Calculated properties

We ran HSE06 on copper in an interstitial position (Cu_i) in monoclinic ZrO2 (ground-state configuration along the migration path) (remark: not checked against measurements) and found that its lowest principal value of the elastic dipole (positive if it expands the crystal) (charge +1, Fermi level at the valence band top) is 3.9 eV, its middle principal value of the elastic dipole (positive if it expands the crystal) (charge +1, Fermi level at the valence band top) is 8.1 eV and its highest principal value of the elastic dipole (positive if it expands the crystal) (charge +1, Fermi level at the valence band top) is 12.7 eV.
We ran r2SCAN+rVV10 on the removal of one surface atom as MoCl4(g) on initially bare Mo(100), after adsorbing 7.6 Cl per nm² (0.79 nm² cell) (remark: not checked against measurements; an upper bound; r2SCAN+rVV10's magnetism here may be an artefact) and found that its removal energy (at the easiest site found, with any ligands taken from the surface) is 8.58 eV.
We ran HSE06 on r2SCAN geometries on an O atom (bonded to 2 In and 1 Ga; 2.47 Å from the defect) at interstitial H (charge +1; as a hydroxyl; nearest metals Ga at 2.4 Å, Ga at 2.6 Å, In at 2.7 Å, In at 2.8 Å and In at 2.8 Å) in InGaZnO4 in the amorphous state (remark: such values missed their lab check; a learned potential made the glass) and found that its quadrupole coupling C_Q of ¹⁷O is 5.80 MHz.
We ran r2SCAN on the recoil ejection of SiF from the surface of Si(100)-2×1 fully covered by F-Si-Si-F dimers (kick 25° from the outward normal at a random open azimuth to the group SiF as a whole, which has 3 Si-Si bonds to the surface and whose Si lies 1.51 Å below the highest atom, 1.18 nm² cell at 0 K) and found that its mean length of its Si-Si bonds to the surface (before the kick) is 2.37 Å, its Si-F bond length within the group (before the kick) is 1.61 Å and its total Bader charge of the group (before the kick) is -0.03 e.
When an O atom (bonded to 1 In, 1 Ga and 2 Zn; to 1 Ga and 2 Zn without the defect; 2.46 Å from the defect) at interstitial H (charge -1; as a hydroxyl; nearest metals Zn at 2.4 Å, Zn at 2.4 Å, In at 2.7 Å, In at 2.7 Å and Ga at 2.7 Å) in In-Ga-Zn oxide (amorphous, 5:1:3 metal atomic ratio) is calculated with HSE06 on r2SCAN geometries (remark: such values missed their lab check; a learned potential made the glass; it may ionize in a larger cell; metals trap two of the electrons, and in HSE06 such forms are almost never as stable as charge +1), the quadrupole coupling C_Q of ¹⁷O is -3.07 MHz.
We ran ωB97M-V//r2SCAN+rVV10 on the reaction Zr* + F* + Zn(C2H5)2(g) → Zr(C2H5)* + ZnF(C2H5)(g) at a top Zr atom (originally bonded to 6 F) on β-ZrF4 (100) facet (simulation cell with a 1.54 nm² cross-section parallel to the surface) (remark: not checked against measurements) and found that its reaction energy of the ligand's uptake is 0.83 eV.
When silicon in an interstitial position (Si_i) in CuAu-I GaAlAs2 (atomically ordered alloy) is calculated with DD-RSH-CAM (remark: the guest may have taken a host atom's site), the distance from the Si atom to its nearest neighbour, As (charge +4) is 2.37 Å.
We ran LAK on r2SCAN geometries on an O atom (bonded to 3 In at 2.06 to 2.11 Å) (the lower in coupling of 2 such) in In-Ga-Zn oxide (amorphous, 10:1:1 metal atomic ratio) (quenched, defect-free, sample ID 1) (remark: such values missed their lab check; a learned potential made the glass) and found that its quadrupole coupling C_Q of ¹⁷O is 4.83 MHz.
We ran RPBE//rev-vdW-DF2 on the reaction CHCHCCHCHC* → CCHCHCCHC* + H* on Ni(111) and found that its activation barrier from the adsorbed reactant is 0.54 eV.
We ran r2SCAN on Ir [Fm-3m, no. 225] (shear plane (110), shear direction [1-10], remaining stresses zero) (remark: past the first instability in r2SCAN) and found that its strain energy (at 31.5% shear strain) is 655.4 meV/atom.
We ran HISS on a water molecule taken up intact or as two OH groups by an amorphous oxide of indium, gallium and zinc in the atomic ratio 2:1:1 (remark: a learned potential made the glass; not checked against measurements, and a related check on crystals missed) and found that its standard deviation over sites beside voids of the energy as two hydroxyls less that as the whole molecule is 0.29 eV.
We ran r2SCAN on an O atom (neighbours Ga at 1.87 Å (which has 4 O), Ga at 1.87 Å (5 O), Ga at 1.99 Å (4 O); 2.54 Å from the defect) at interstitial H (charge -1; as H on metal; nearest metals Ga at 1.6 Å, In at 2.5 Å, Ga at 3.0 Å, Ga at 3.2 Å and Ga at 3.5 Å) in In-Ga-O in the amorphous phase (In:Ga at. ratio 1:5) (remark: not checked against measurements; a learned potential made the glass; usually not the lowest form at this charge; without the cell's charged background, about 0.2 eV higher per unit of positive charge; with the core hole its sign may differ) and found that its initial-state O 1s binding-energy shift (relative to its element's mean in the defect-free film) is -0.49 eV and its initial-state O 1s binding-energy shift (relative to the same atom without the defect) is -0.70 eV.
When the gas-phase dissociative ionization e⁻ + InMeI2 → InMeI + I⁺ + 2 e⁻ is calculated with PBE0-D3(BJ)//ωB97X-D3(BJ) (remark: not checked against measurements), the thermochemical threshold energy at 0 K is 13.19 eV.
When the reaction O-H* + Ru(tmm)(CO)3 → O-Ru(CO)3(tmm·H)* (Ru(tmm)(CO)3 = tricarbonyl(trimethylenemethane)ruthenium) at a full inhibitor layer of acetylacetone (enol) (bound by Hacac + OH* → C5H7O2* + H2O; 2.0 per nm²) on non-crystalline TiO2 with 4.1 surface OH groups per square nanometer (cell footprint 1.46 nm²) is calculated with r2SCAN+rVV10 (remark: not checked against measurements; one patch of a glass that a learned potential made), the reaction energy (from the separated reactants to the adsorbed products) is -0.27 eV.
When a C atom (in C3H6O; bonded to O and 2 C, and to C of the surface) of reacted acetone (turned into C4H9O (with CH3 from the slab, on Si)) on amorphous SiO2 with 4.1 Si-CH3 groups/nm² (coverage = 0.69/nm2) is calculated with r2SCAN ΔSCF on r2SCAN+rVV10 geometries (remark: its lab check passed, but had no case like this; one small patch, and a learned potential made the glass; other products may be lower), the core-level C 1s binding energy (from the vacuum level of the adsorbate-free surface, calibrated to one measured line) is 291.92 eV.
When arsenic substituting for zinc (AsZn) in ZnO (+1 charge state, 1 × 10²⁰ defects per cm³, at 300 K within the relaxation time approximation, excluding scattering by free carriers) is calculated with HSE06 (partly with r2SCAN force constants) + T-matrix and Boltzmann transport (remark: the same calculation in r2SCAN missed its lab check on dopants that give free carriers; the defect's scattering is probably a little low), the phonon frequency (below which 50% of the heat is carried) is 1.7 THz and the phonon mean free path (below which 50% of the heat is carried) is 96 nm.